Simulation summary

BEEF-vdW run on CoPd2 in #71, udud magnetic order finished: magnetization M = 0.00 μB per atom